monoclinic C₂CrFeNa₆O₁₄Si₂ (Pm) by r²SCAN (remark: not the ground state) => average distance from Cr to its 6 nearest neighbors 2.013 Å, average distance from Fe to its 6 nearest neighbors 2.061 Å
monoclinic C₆CrMo₂NbW₂ (Cm) by r²SCAN => average distance from Cr to its 6 nearest neighbors 2.172 Å, average distance from Nb to its 6 nearest neighbors 2.203 Å